DFT-r2SCAN predicts that MgPd4As2 [P1] (remark: doubtful: the average over energy may be far from the value at the Fermi level itself, and can even change the other way) has an average DOS within approximately ±0.4 eV of the Fermi level of 0.379 states/eV per atom. MS-B86bl gives Al substituting for Si in Rh3Si [I4/mcm] (1 in 8) an average DOS within approximately ±0.4 eV of the Fermi level of 0.805 states/eV per atom. WC predicts that the point defect As_Ti in C15 TiCo2 (on 1 of 8 sublattice sites) has an average DOS within approximately ±0.4 eV of the Fermi level of 1.430 states/eV per atom, a degree of spin polarisation around EF of -30.47 %, a total spin magnetic moment of the cell of 9.483 μB and a max. atomic spin moment ms of 0.744 μB. HISS predicts that the neutral point defect V_Ni (site 3 of 4) in Mg3Ni8Sn [Cm] (36-atom simulation cell) has an average DOS within approximately ±0.4 eV of the Fermi level of 0.523 states/eV per atom. DFT-HSE06 predicts that Sc4Ge2N [I4/mmm] has an average DOS within approximately ±0.4 eV of the Fermi level of 0.574 states/eV per atom. AM05 predicts that TaV2Fe3 [P4/mmm] has an average DOS within approximately ±0.4 eV of the Fermi level of 1.081 states/eV per atom. SOGGA predicts that Pt2NiCu5 [Pbam] has an average DOS within approximately ±0.4 eV of the Fermi level of 0.830 states/eV per atom. DFT-PBEsol gives BaIrO4 [C2/c] an average DOS within approximately ±0.4 eV of the Fermi level of 0.531 states/eV per atom, a degree of spin polarisation around EF of 41.15 % and a max. atomic spin moment ms of 0.455 μB. AM05 gives Sc2Ru3Ni [R-3m] an average DOS within approximately ±0.4 eV of the Fermi level of 0.862 states/eV per atom. r²SCAN+SOC predicts that the point defect Ba_Sr (3-fold site) in Sr5Pd2In [Fmmm] (on 1 of 20 sublattice sites) has an average DOS within approximately ±0.4 eV of the Fermi level of 0.517 states/eV per atom. BEEF-vdW gives a neutral Ni-on-Zr antisite in Zr3Ni4Si2 [P31m] (27-atom cell) an average DOS within approximately ±0.4 eV of the Fermi level of 0.780 states/eV per atom. r²SCAN+SOC gives ZrAuInSn [Pmmm] an average DOS within approximately ±0.4 eV of the Fermi level of 0.394 states/eV per atom. TM gives Au7Cu2 [P-31m] an average DOS within approximately ±0.4 eV of the Fermi level of 0.280 states/eV per atom. DFT-r2SCAN predicts that the point defect Au_Si in Heusler-type trimanganese silicide (on 1 of 8 sublattice sites) (remark: doubtful: the cells may be in different spin or electronic states, so their differences needn't come from the stated change) has an average DOS within approximately ±0.4 eV of the Fermi level of 0.770 states/eV per atom, a degree of spin polarisation around EF of -40.02 %, a total spin magnetic moment of the cell of 27.12 μB and a max. atomic spin moment ms of 3.382 μB. DFT-r2SCAN predicts that the point defect Sn_Al (4-fold site) in BaPt2Al2 [Cmme] (on 1 of 12 sublattice sites) has an average DOS within approximately ±0.4 eV of the Fermi level of 0.513 states/eV per atom. DFT-PBEsol predicts that the point defect Zn_Al in Ba3AlO5 [I4/mcm] (on 1 of 8 sublattice sites) has an average DOS within approximately ±0.4 eV of the Fermi level of 0.860 states/eV per atom. GAM predicts that the neutral point defect V_C in YbNiC2 [Amm2] (32-atom simulation cell) (remark: 4f moments left out) has an average DOS within approximately ±0.4 eV of the Fermi level of 0.199 states/eV per atom, a total spin magnetic moment of the cell of 0.000 μB and a max. atomic spin moment ms of 0.000 μB. DFT (LDA) predicts that the point defect Zn_Ag (site 1 of 2) in Ag3Sn [I4/mmm] (on 1 of 24 sublattice sites) has an average DOS within approximately ±0.4 eV of the Fermi level of 0.315 states/eV per atom. DFT-HSE06 predicts that niobium monosulfide [P3m1] has an average DOS within approximately ±0.4 eV of the Fermi level of 0.506 states/eV per atom. DFT-HSE06 gives Mg4CuGa [I422] an average DOS within approximately ±0.4 eV of the Fermi level of 0.318 states/eV per atom. DFT-PBEsol predicts that the neutral point defect C_i in TaTi2C2Si [P-3m1] (48-atom simulation cell) has an average DOS within approximately ±0.4 eV of the Fermi level of 0.277 states/eV per atom. DFT-r2SCAN predicts that the point defect Fe_Co (next to 9 Co and 3 Ni) in Co3PdNi [R3m] (with 4.76% iron) has an average DOS within approximately ±0.4 eV of the Fermi level of 0.919 states/eV per atom, a degree of spin polarisation around EF of -68.23 % and a max. atomic spin moment ms of 3.124 μB. DFT-r2SCAN gives the point defect Au_Cu (site 1 of 2) in Sc4CoCu3 [P4/mmm] (on 1 of 12 sublattice sites) an average DOS within approximately ±0.4 eV of the Fermi level of 0.661 states/eV per atom, a degree of spin polarisation around EF of 2.94 % and a max. atomic spin moment ms of 1.308 μB. DFT-PBEsol gives Ru2IrCuAl2 [P4/mmm] an average DOS within approximately ±0.4 eV of the Fermi level of 0.900 states/eV per atom.